Computed values

Task: estimate the LAK on r2SCAN geometries result for an O atom (neighbours Zn at 2.06 Å (which has 3 O), In at 2.13 Å (5 O), In at 2.15 Å (6 O), In at 2.19 Å (5 O); 3.25 Å from the defect) at interstitial H (charge -1; as H on metal; nearest metals Zn at 1.6 Å, Zn at 1.7 Å, In at 3.3 Å, Zn at 3.4 Å and Zn at 3.4 Å) in amorphous InGaZnO4 of low density (5.24 g/cm³) (remark: such values missed their lab check; a learned potential made the glass; usually not the lowest form at this charge).
Answer: quadrupole coupling C_Q of ¹⁷O 2.61 MHz and field-gradient asymmetry η 0.75

Q: What does LAK on r2SCAN geometries give for an O atom (bonded to 1 In and 2 Ga; 2.65 Å from the defect) at an O vacancy holding two H (charge 0; as two H on metals; the missing O was bonded to 1 In, 1 Ga and 2 Zn; nearest metals In at 1.9 Å, Ga at 2.0 Å, Zn at 2.1 Å, Zn at 2.2 Å and Zn at 3.6 Å) in amorphous InGaZnO_x (In/Ga/Zn molar ratio 2/1/1) (remark: such values missed their lab check; a learned potential made the glass; the sign means little, as η is near 1)?
A: The quadrupole coupling C_Q of ¹⁷O is 4.10 MHz.

Task: estimate the r2SCAN result for an O atom (neighbours Ga at 1.86 Å (which has 3 O), Zn at 1.89 Å (4 O), In at 2.12 Å (5 O); 2.38 Å from the defect) at an O vacancy holding one H (charge -1; as H on metal; the missing O was bonded to 2 In and 1 Ga; nearest metals In at 2.0 Å, In at 2.3 Å, Ga at 2.4 Å, Ga at 3.0 Å and Zn at 3.5 Å) in amorphous InGaZnO_x (In/Ga/Zn molar ratio 3/1/2) (remark: such values missed their lab check; a learned potential made the glass; metals trap two of the electrons, and in HSE06 such forms are almost never as stable as charge +1).
Answer: quadrupole coupling C_Q of ¹⁷O 4.15 MHz and field-gradient asymmetry η 0.22

Task: estimate the HSE06 on r2SCAN geometries result for an O atom (bonded to 4 In at 2.08 to 2.39 Å) in glassy In2O3 (defect-free, quenched sample 4) (remark: such values missed their lab check; a learned potential made the glass).
Answer: quadrupole coupling C_Q of ¹⁷O -1.03 MHz